Formula & System & Functional & Remark & Result \\
\hline
InGaZnO4 quenched into the amorphous state at 3 K ps⁻¹ & O atom (bonded to 1 In and 3 Zn at 2.03 to 2.33 Å), defect-free, quenched sample 5 & LAK on r2SCAN geometries & such values missed their lab check; a learned potential made the glass & quadrupole coupling C_Q of ¹⁷O -2.13 MHz \\
amorphous In-Ga-Zn oxide (In:Ga:Zn = 2:1:2) & O atom (bonded to 2 In and 1 Ga; to 2 In, 1 Ga and 1 Zn without the defect; 3.73 Å from the defect) at interstitial H (charge -1; as H on metal; nearest metals Zn at 1.8 Å, In at 1.8 Å, Zn at 3.0 Å, Ga at 3.0 Å and In at 3.0 Å) & DFT (r2SCAN) & such values missed their lab check; a learned potential made the glass; usually not the lowest form at this charge; includes a lasting rearrangement of the glass & quadrupole coupling C_Q of ¹⁷O -4.00 MHz; field-gradient asymmetry η 0.28 \\
amorphous In-Ga-Zn oxide (In:Ga:Zn = 4:2:3) & O atom (bonded to 3 In and 1 Zn at 1.96 to 2.21 Å), defect-free, quenched sample 1 & r2SCAN with semicore states & such values missed their lab check; a learned potential made the glass & quadrupole coupling C_Q of ¹⁷O 2.46 MHz \\
amorphous In-Ga mixed oxide with a molar In-to-Ga ratio of 3:1 & O atom (bonded to 4 In; 3.80 Å from the defect) at interstitial H (charge +1; as a hydroxyl; nearest metals In at 2.7 Å, In at 2.8 Å, In at 2.8 Å, In at 3.0 Å and In at 3.0 Å) & HSE06 on r2SCAN geometries & such values missed their lab check; a learned potential made the glass; includes a lasting rearrangement of the glass & quadrupole coupling C_Q of ¹⁷O -3.01 MHz \\
amorphous In-Ga-Zn oxide (In:Ga:Zn = 4:1:1) & O atom (bonded to 3 In and 1 Zn; 3.86 Å from the defect) at interstitial H (charge -1; as H on metal; nearest metals In at 1.8 Å, In at 2.1 Å, Zn at 2.2 Å, Zn at 2.8 Å and Ga at 3.0 Å) & DFT (r2SCAN) & such values missed their lab check; a learned potential made the glass; the structure isn't a minimum in HSE06; usually not the lowest form at this charge & quadrupole coupling C_Q of ¹⁷O -2.03 MHz; field-gradient asymmetry η 0.32 \\
amorphous In-Ga-Zn oxide (In:Ga:Zn = 5:1:3) & O atom (bonded to 2 In and 2 Zn; 3.97 Å from the defect) at interstitial H (charge -1; as a hydroxyl; nearest metals Zn at 2.4 Å, In at 2.6 Å, Zn at 2.6 Å, In at 2.7 Å and Zn at 2.9 Å) & LAK on r2SCAN geometries & such values missed their lab check; a learned potential made the glass; it may ionize in a larger cell; metals trap two of the electrons, and in HSE06 such forms are almost never as stable as charge +1; includes a lasting rearrangement of the glass & quadrupole coupling C_Q of ¹⁷O 1.58 MHz \\
amorphous In-Ga-Zn oxide (In:Ga:Zn = 1:1:4) & O atom (bonded to 1 In and 3 Zn; 2.80 Å from the defect) at an O vacancy holding two H (charge 0; as two H on metals; the missing O was bonded to 4 Zn; nearest metals Zn at 1.9 Å, Zn at 2.0 Å, Zn at 2.1 Å, Zn at 2.1 Å and Zn at 3.7 Å) & HSE06 on r2SCAN geometries & such values missed their lab check; a learned potential made the glass; includes a lasting rearrangement of the glass & quadrupole coupling C_Q of ¹⁷O -1.54 MHz \\
amorphous Ga-Zn mixed oxide with a molar Ga-to-Zn ratio of 1:2 & O atom (bonded to 1 Ga and 3 Zn; 2.94 Å from the defect) at an O vacancy holding one H (charge +1; as H on metal; the missing O was bonded to 2 Ga and 1 Zn; nearest metals Ga at 1.7 Å, Zn at 2.9 Å, Ga at 3.0 Å, Zn at 3.4 Å and Zn at 3.4 Å) & LAK on r2SCAN geometries & such values missed their lab check; a learned potential made the glass & quadrupole coupling C_Q of ¹⁷O 2.71 MHz \\